Computed values

w-aluminum nitride, titanium-on-aluminum substitution next to a lithium-on-aluminum substitution (Ti(Al)–Li(Al)), net charge 0, electron spin 1/2, roughly Cs local symmetry by DD-PBE0 on HSE06 geometries => total net spin on aluminum atoms 0.00 electrons, total net spin on lithium atoms 0.02 electrons, total net spin on nitrogen atoms 0.97 electrons, total net spin on titanium atoms 0.00 electrons